Computed values

r2SCAN predicts that an O atom (bonded to 4 Zn; 3.54 Å from the defect) at an O vacancy (charge 0; the missing O was bonded to 2 Ga and 1 Zn; nearest metals Ga at 1.4 Å, Ga at 1.6 Å, Zn at 1.7 Å, Ga at 3.1 Å and Ga at 3.5 Å) in amorphous In-Ga-Zn-O (In:Ga:Zn = 1:1:4) (remark: not checked against measurements; a learned potential made the glass; with the core hole its sign may differ) has a ΔE_B(O 1s, initial state) with respect to the pristine-film O average of 0.08 eV and an initial-state O 1s core-level binding energy shift relative to the same atom in the defect-free structure of -0.05 eV.
HSE06-D3(BJ)//r2SCAN+rVV10 with a ωB97M-V cluster correction predicts that the reaction H* + H* → H2(g) (recombinative desorption) at neighbouring atoms of two dimers in one row (Ge-H and Ge-H) on H-covered Ge(001)-2×1 (2.56 nm² cell) (remark: r2SCAN+rVV10 missed its lab check on barriers) has an E_a of 2.23 eV.